BiSb3Se3Te3 (R3m), +1.6% biaxial strain in the (001) plane
functional: HSE06 hybrid DFT
remark: doubtful: the step to a band edge, which was taken from another method's bands, may not hold here
calculated band-gap energy: 0.2 eV